Simulation summary

Within HSE06+SOC, holes in Ti2Ni2AlSb (I-42d) is found to have a maximum S²σ/τ at 300 K of 32 ×10¹⁰ W/(m K² s), a maximum S²σ/τ at 600 K of 49 ×10¹⁰ W/(m K² s) and a maximum S²σ/τ at 900 K of 50 ×10¹⁰ W/(m K² s). Within r2SCAN+SOC, holes in Mg2ScSbO6 (R3) is found to have a maximum S²σ/τ at 300 K of 23 ×10¹⁰ W/(m K² s), a maximum S²σ/τ at 600 K of 27 ×10¹⁰ W/(m K² s) and a maximum S²σ/τ at 900 K of 26 ×10¹⁰ W/(m K² s). Within HSE06+SOC, n-type carriers in Li(H2SeO3)(HSeO3) (Pc) is found to have a maximum S²σ/τ at 300 K of 6.8 ×10¹⁰ W/(m K² s), a maximum S²σ/τ at 600 K of 16 ×10¹⁰ W/(m K² s) and a maximum S²σ/τ at 900 K of 21 ×10¹⁰ W/(m K² s). Within HSE06+SOC, electrons in Nb2PdS5 (C2/m) is found to have a maximum S²σ/τ at 300 K of 1.1 ×10¹⁰ W/(m K² s), a maximum S²σ/τ at 600 K of 3.7 ×10¹⁰ W/(m K² s) and a maximum S²σ/τ at 900 K of 5.4 ×10¹⁰ W/(m K² s).